Simulation summary

crystal  symmetry  case  functional  remark  result  lab value
C$_{14}$H$_{22}$CuN$_{4}$  P$\bar{1}$, no. 2  -  rVV10  -  maximum site-projected spin moment 0.550 μ_B  -
Sc$_{3}$CoIn$_{2}$  P4/mmm, no. 123  P = 15 GPa  WC  doubtful  maximum site-projected spin moment 0.512 μ_B  -
ScVO3  Pnma  +0.5% uniaxial strain along [010]  DFT (r2SCAN)  -  maximum site-projected spin moment 1.592 μ_B; energy relative to the unstrained structure 0.163 meV per atom; uniaxial stress σ (positive in tension) 0.978 GPa  -
Mn$_{3}$As  P6$_{3}$22, no. 182  -  hybrid DFT (HSE06)  not the ground state  maximum site-projected spin moment 3.502 μ_B  -
CsAgRuCl$_{6}$  P312, no. 149  -  CAM-B3LYP  -  maximum site-projected spin moment 1.577 μ_B  -
gamma-MnS  P6$_{3}$mc, no. 186  ↑↑↓↓ spin order  HSE12s  -  maximum site-projected spin moment 4.548 μ_B  MnS (wurtzite, P63mc): ordered moment 5 μB (for Mn)
Ca$_{3}$Fe$_{2}$PbO$_{9}$  P$\bar{3}$m1, no. 164  at the lattice parameters of Ba$_{3}$Fe$_{2}$PbO$_{9}$  hybrid DFT (HSE06)  -  maximum site-projected spin moment 3.755 μ_B  -
C$_{10}$H$_{10}$FeN$_{4}$O$_{10}$  P$\bar{1}$, no. 2  P = 3 GPa  mTASK  -  maximum site-projected spin moment 3.782 μ_B  -
BaIrSiO$_{6}$  P312, no. 149  -  hybrid DFT (HSE06)  -  maximum site-projected spin moment 1.582 μ_B  -
CrAlF6  Fm-3m  on the lattice of MoAlF6  hybrid DFT (HSE06)  -  maximum site-projected spin moment 2.869 μ_B  -
paramontroseite VO$_{2}$  -  +2% uniaxial deformation along [001]  hybrid DFT (HSE06)  -  maximum site-projected spin moment 0.817 μ_B  -
C$_{10}$H$_{24}$Cu$_{2}$N$_{4}$O$_{8}$  P$\bar{1}$, no. 2  P = 2 GPa  TPSS  not the ground state  maximum site-projected spin moment 0.000 μ_B  -